compound  space group  system  experimental value  functional  remark  result
InAl3PAs3  Pmm2  -3% uniaxial strain along [010]  -  HSE06 hybrid DFT  -  theoretical E_g (direct) 1.860 eV
PdPtAuCu2  Cm  at 10 GPa  -  HSE06 hybrid DFT  -  V/N 13.7 A^3/atom
GaAlNAs  P222_1  +1% biaxial strain in the (010) plane  -  DFT (PBEsol)  doubtful  resistivity ρ at 300 K 73.8 μΩ·cm
K2ScInO4  P2/m  -  -  vdW-DF-cx  -  V/N 14.1 A^3/atom
Ba2CoAl  R3m  -  -  HSE06 hybrid DFT  -  theoretical E_gap 0.00 eV
ReRh2  Immm  -  -  HSE06 hybrid DFT  -  V/N 13.7 A^3/atom
Au2AgZn  P4/mmm  at 16 GPa  -  PET-OMAD-S (machine-learned potential)  -  V/N 14.6 A^3/atom
Ti2Te  P6_3/mmc  -  -  MACE-MPA-0 (machine-learned potential)  -  V/N 20.5 A^3/atom
LaHgSi  I4_1md  -  -  r2SCAN+SOC  -  near-Fermi-level density of states (DOS, window half-width ≈ 0.2 eV) 0.526 states/eV per atom
Y4BiP2Se  P2/m  -  -  HSE06 hybrid DFT  -  V/N 25.0 A^3/atom
TaTiGeSi3  C2  -  -  r2SCAN+D3(BJ)  -  formation energy per atom -0.49 eV/atom
KYRuH6  F-43m  -  -  PBE0  -  theoretical E_gap 4.45 eV
α-Mg2C3  -  -  -  DFT (PBEsol)  without LO-TO splitting  highest-frequency Γ mode without LO–TO splitting 1744 cm^-1
TiMoTe4  P-6m2  -  -  rMS-RPBEl  -  near-Fermi-level density of states (DOS, window half-width ≈ 0.2 eV) 0.242 states/eV per atom
InAlN2  P3m1  at 6 GPa  Al0.5In0.5N (alloy, wurtzite, P63mc): optical gap = 2.56 eV (film, sputtered on sapphire, degenerate n-type 10^20-10^21 cm-3, Burstein-Moss shifted)  PBEsol+D3  -  theoretical E_g (direct) 1.043 eV
CdMnS2  Pmm2  -  -  DFT-LDA  not the ground state; doubtful: it includes the strain energy of another functional's geometry  formation energy per atom -0.46 eV/atom
TaNb2Sn3Se6  P-62m  -  -  MACE-MPA-0 (machine-learned potential)  -  formation energy per atom -0.66 eV/atom
Ta3Nb2W  Cmmm  -  -  HSEsol  -  near-Fermi-level density of states (DOS, window half-width ≈ 0.4 eV) 0.955 states/eV per atom; maximum zone-centre vibrational frequency of the computational cell 210.0 cm^-1; E_mix (ref. Nb5W and Ta5W, both Cmmm) -2.304 meV atom⁻¹
CsKNaSb  P-3m1  -3% uniaxial strain along [11-20]  -  HSE06 hybrid DFT  -  V/N 41.7 A^3/atom
Ti2VB6  P6/mmm  -  -  DFT (PBEsol)  -  resistivity ρ at 300 K 6.3 μΩ·cm
BaSrSn4As4  P2/m  -  -  rVV10  -  V/N 30.2 A^3/atom
KRbAg2O4  Amm2  at 10 GPa  -  r2SCAN meta-GGA  -  softest optical mode frequency at q = 0 (negative if unstable) -76.37 cm^-1; average electronic part of the relative permittivity 4.830; n_avg (long-wavelength limit, mean over directions) 2.198
Hf3Zr2TiAu3Cu3  Cmm2  -  -  r2SCAN meta-GGA  -  average nearest-neighbor distance around Zr (CN = 14) 3.098 angstrom
MnFeIn2  P4/mmm  -  -  DFT (PBEsol)  -  V/N 16.2 A^3/atom